We ran GGA-PBEsol on Ta2CS in R-3m, no. 166 (-1.2% biaxial strain parallel to (10-10)) and found that its lowest zone-centre optic mode frequency (negative when imaginary) is 158.2 cm-1.
We ran LDA on SrPdO2 in P4/mmm, no. 123 and found that its ΔEf is -2.1 eV/atom.